Task: estimate the DFT (r2SCAN) result for monoclinic Ag₅Au₄In intermetallic in C2/m.
Answer: Ag 4d electron count per atom (filled states) 9.9, occupied Ag 4d band centre relative to EF -4.77 eV, Au 5d electron count per atom (filled states) 9.8, occupied Au 5d band centre relative to EF -4.48 eV, In 5s electron count per atom (filled states) 1.4 and occupied In 5s band centre relative to EF -6.11 eV

Task: estimate the DFT (r2SCAN) result for monoclinic MgAu₃In intermetallic in Cm.
Answer: Au 5d electron count per atom (filled states) 9.7, occupied Au 5d band centre relative to EF -5.03 eV, In 5s electron count per atom (filled states) 1.4, occupied In 5s band centre relative to EF -6.19 eV, In 5p electron count per atom (filled states) 2.7 and occupied In 5p band centre relative to EF -3.98 eV

Q: What does DFT (r2SCAN) give for hexagonal UMo₁₃P₉ (uranium molybdenum phosphide) in P-6m2?
A: The P 3p electron count per atom (filled states) is 3.4 and the occupied P 3p band centre relative to EF is -5.24 eV.

Q: What does DFT (r2SCAN) give for tetragonal Nb₄SiBi₂ in I4/mcm?
A: The Bi 6p electron count per atom (filled states) is 3.4 and the occupied Bi 6p band centre relative to EF is -3.49 eV.

Task: estimate the DFT (r2SCAN) result for orthorhombic GaCrS₃ (gallium chromium sulfide) in Pnma.
Answer: Ga 4s electron count per atom (filled states) 1.0, occupied Ga 4s band center relative to the valence band maximum -7.62 eV, Ga 4p electron count per atom (filled states) 1.7, Cr 3d electron count per atom (filled states) 4.7, occupied Cr 3d band center relative to the valence band maximum -1.82 eV and S 3p electron count per atom (filled states) 4.6

Q: What does r2SCAN+U give for cubic calcium chromite in Fd-3m?
A: The Cr 3d electron count per atom (filled states) is 4.1, the occupied Cr 3d band center relative to the valence band maximum is -2.24 eV, the O 2p electron count per atom (filled states) is 5.1 and the occupied O 2p band center relative to the valence band maximum is -3.39 eV.

Task: estimate the r2SCAN+U result for orthorhombic LiBaMnO₃ (lithium barium manganese oxide) in Cmcm.
Answer: Ba 5p electron count per atom (filled states) 5.9, occupied Ba 5p band center relative to the valence band maximum -11.63 eV, Mn 3d electron count per atom (filled states) 5.0, occupied Mn 3d band center relative to the valence band maximum -3.48 eV, O 2p electron count per atom (filled states) 5.2 and occupied O 2p band center relative to the valence band maximum -2.72 eV

Task: estimate the DFT (r2SCAN) result for monoclinic K₂Na₄Ge₂O₇ in P2₁.
Answer: K 3p electron count per atom (filled states) 6.0, occupied K 3p band center relative to the valence band maximum -11.87 eV, Ge 4s electron count per atom (filled states) 0.6, occupied Ge 4s band center relative to the valence band maximum -6.02 eV, Ge 4p electron count per atom (filled states) 1.0 and occupied Ge 4p band center relative to the valence band maximum -2.96 eV

Task: estimate the DFT (r2SCAN) result for hexagonal TmAgGe (thulium silver germanide) in P-62m.
Answer: Tm 5d electron count per atom (filled states) 2.1, occupied Tm 5d band centre relative to EF -2.87 eV, Ag 4d electron count per atom (filled states) 9.7, occupied Ag 4d band centre relative to EF -5.51 eV, Ge 4s electron count per atom (filled states) 1.4 and occupied Ge 4s band centre relative to EF -9.07 eV

Task: estimate the r2SCAN+rVV10 result for monoclinic Sr₅LaTe₆ (strontium lanthanum telluride) in C2/m.
Answer: La 5d electron count per atom (filled states) 2.1, La 4f electron count per atom (filled states) 0.2, occupied La 4f band centre relative to EF -3.02 eV, Te 5s electron count per atom (filled states) 1.8, occupied Te 5s band centre relative to EF -12.12 eV and Te 5p electron count per atom (filled states) 5.2

Task: estimate the DFT (r2SCAN) result for monoclinic CaAg₂MgF₆ (calcium silver magnesium fluoride) in P2₁/c.
Answer: Ag 4d electron count per atom (filled states) 10, occupied Ag 4d band center relative to the valence band maximum -0.55 eV, F 2p electron count per atom (filled states) 5.8 and occupied F 2p band center relative to the valence band maximum -3.39 eV

Q: What does DFT (r2SCAN) give for monoclinic NaInP₂O₇ in P2₁/c?
A: The O 2p electron count per atom (filled states) is 5.0 and the occupied O 2p band center relative to the valence band maximum is -2.66 eV.

Q: What does DFT (r2SCAN) give for orthorhombic Sc₂Pt₄GaAl intermetallic in Amm2?
A: The Sc 3d electron count per atom (filled states) is 1.8, the occupied Sc 3d band centre relative to EF is -2.59 eV, the Pt 5d electron count per atom (filled states) is 9.0, the occupied Pt 5d band centre relative to EF is -3.51 eV, the Ga 4s electron count per atom (filled states) is 1.2 and the occupied Ga 4s band centre relative to EF is -7.05 eV.

Task: estimate the r2SCAN+U result for monoclinic Zn₂NiWO₆ (zinc nickel tungsten oxide) in P2₁/c.
Answer: O 2p electron count per atom (filled states) 5.1 and occupied O 2p band center relative to the valence band maximum -3.04 eV

Q: What does DFT (r2SCAN) give for La2Ru2Ge2B in C2/m?
A: The La 5d electron count per atom (filled states) is 2.0, the occupied La 5d band centre relative to EF is -2.47 eV, the La 4f electron count per atom (filled states) is 0.2, the occupied La 4f band centre relative to EF is -1.94 eV, the Ru 4d electron count per atom (filled states) is 7.3 and the occupied Ru 4d band centre relative to EF is -2.65 eV.

Q: What does DFT (r2SCAN) give for orthorhombic Zr₃Zn₂Ga intermetallic in Cmmm?
A: The Zr 4d electron count per atom (filled states) is 3.4, the occupied Zr 4d band centre relative to EF is -1.75 eV, the Zn 3d electron count per atom (filled states) is 9.9, the occupied Zn 3d band centre relative to EF is -7.30 eV, the Ga 4s electron count per atom (filled states) is 1.2 and the occupied Ga 4s band centre relative to EF is -6.78 eV.

Task: estimate the DFT (r2SCAN) result for trigonal AcZnIO₆ in P312.
Answer: I 5p electron count per atom (filled states) 1.4, occupied I 5p band center relative to the valence band maximum -6.21 eV, O 2p electron count per atom (filled states) 4.9 and occupied O 2p band center relative to the valence band maximum -2.47 eV

Q: What does r2SCAN+rVV10 give for tetragonal SrCa₂AgN (strontium calcium silver nitride) in P4/mmm?
A: The Ag 4d electron count per atom (filled states) is 9.9, the occupied Ag 4d band centre relative to EF is -4.85 eV, the N 2p electron count per atom (filled states) is 4.9 and the occupied N 2p band centre relative to EF is -1.93 eV.

Task: estimate the DFT (r2SCAN) result for WIr3Ga2 in P4/mmm.
Answer: W 5d electron count per atom (filled states) 4.8, occupied W 5d band centre relative to EF -3.51 eV, Ir 5d electron count per atom (filled states) 8.0, occupied Ir 5d band centre relative to EF -3.53 eV, Ga 4s electron count per atom (filled states) 1.0 and occupied Ga 4s band centre relative to EF -8.47 eV

Task: estimate the r2SCAN+rVV10 result for monoclinic BiHgO₂Br in P2₁/m.
Answer: O 2p electron count per atom (filled states) 5.0, occupied O 2p band center relative to the valence band maximum -2.50 eV, Br 4p electron count per atom (filled states) 5.5 and occupied Br 4p band center relative to the valence band maximum -1.99 eV

Task: estimate the DFT (r2SCAN) result for Sr2Pt4AuSn3 in P-4m2.
Answer: Sn 5p electron count per atom (filled states) 2.9 and occupied Sn 5p band centre relative to EF -3.40 eV

Task: estimate the DFT (r2SCAN) result for Heusler LuPd₂In in Fm-3m.
Answer: In 5s electron count per atom (filled states) 1.1, occupied In 5s band centre relative to EF -6.17 eV, In 5p electron count per atom (filled states) 2.3 and occupied In 5p band centre relative to EF -2.88 eV

Q: What does DFT (r2SCAN) give for rhombohedral CaLa₂Ni₉ intermetallic in R3m?
A: The La 5d electron count per atom (filled states) is 2.7, the occupied La 5d band centre relative to EF is -2.79 eV, the La 4f electron count per atom (filled states) is 0.3, the occupied La 4f band centre relative to EF is -1.85 eV, the Ni 3d electron count per atom (filled states) is 8.9 and the occupied Ni 3d band centre relative to EF is -1.86 eV.

Task: estimate the DFT (r2SCAN) result for CdGeO3 ilmenite in R-3.
Answer: O 2p electron count per atom (filled states) 5.1 and occupied O 2p band center relative to the valence band maximum -2.28 eV